First-principles data

We ran DFT (PBEsol) on a V_{Co}⁰ center (next to 1 Al, 4 Co and 7 Cu) in Co4Cu7Al [Cm, No. 8] (pure-element reservoirs, 36-atom supercell) and found that its formation energy E_f is 1.2 eV. We ran DFT (PBEsol) on TiVNi2Si4 [I4/mmm] and found that its formation enthalpy is -0.5 eV atom⁻¹.